First-principles data

| crystal | space group | case | theory | remark | result |
|---|---|---|---|---|---|
| Al3 Cl12 Dy1 | P3112, #151 | hole self-trapping | r²SCAN+rVV10 | - | trapping energy 1.08 eV; level above valence band 2.55 eV; distortion energy 1.47 eV |
| zincblende GaSb | F-43m, #216 | small electron polaron | r²SCAN+rVV10 | no self-trapped carrier was found | trapping energy 0.00 eV |
| At5 Br3 K8 | R-3m, #166 | hole self-trapping | r²SCAN+rVV10 | - | trapping energy 0.66 eV; level above valence band 2.04 eV; distortion energy 1.38 eV |
| InGa2Te3 | C2/m | self-trapped electron | r²SCAN+rVV10 | no self-trapped carrier was found | trapping energy 0.00 eV |
| Al1 Sb3 Sr3 | Cmce, #64 | small electron polaron | r²SCAN+rVV10 | no self-trapped carrier was found | trapping energy 0.00 eV |
| MgTe2O5 | Pbcn | self-trapped hole | r²SCAN | no self-trapped carrier was found | trapping energy 0.00 eV |
| Ca2 P2 S6 | P21/c, #14 | small electron polaron | r²SCAN | - | trapping energy 0.61 eV; level below conduction band 1.84 eV; distortion energy 1.23 eV |
| CdGaAsS | R3m | self-trapped electron | r²SCAN | no self-trapped carrier was found | trapping energy 0.00 eV |
| scheelite-type YVO4 | I41/a, #88 | small electron polaron | r²SCAN | - | trapping energy 0.64 eV; level below conduction band 1.49 eV; distortion energy 0.85 eV; hopping barrier 0.25 eV |
| dehydroxylated pyrophyllite (Al2Si4O11) | - | small electron polaron | r²SCAN+rVV10 | no self-trapped carrier was found | trapping energy 0.00 eV |
| AcCl3 | P63/m | self-trapped hole | r²SCAN+rVV10 | - | trapping energy 0.78 eV; level above valence band 2.50 eV; distortion energy 1.72 eV; hopping barrier 0.25 eV |
| Cu1 Er1 S2 | Pnma, #62 | small electron polaron | r²SCAN | no self-trapped carrier was found | trapping energy 0.00 eV |
| Mg4 S1 Se2 Te1 | P-4m2, #115 | small electron polaron | r²SCAN+rVV10 | no self-trapped carrier was found | trapping energy 0.00 eV |
| Cu3 P1 S1 Se3 | Cm, #8 | hole self-trapping | r²SCAN | no self-trapped carrier was found | trapping energy 0.00 eV |
| Li2CdSiS4 | Pmn21 | self-trapped electron | r²SCAN | no self-trapped carrier was found | trapping energy 0.00 eV |
| C16H12K2O6 | P21/c | self-trapped electron | r²SCAN+rVV10 | the carrier may be free | trapping energy 0.39 eV; level below conduction band 0.92 eV; distortion energy 0.53 eV; hopping barrier 0.39 eV |